PBEsol on r2SCAN geometries gives amorphous Ru37Ta37N26 with one Ru atom replaced by Bi (mean across local environments, one per site) (remark: not checked against measurements; a learned potential made the glass; only 1 site gave a value; sites were chosen for an easy hop of the host's atom) a binding energy to a neighbouring Ru vacancy (positive if they attract) of 0.11 eV.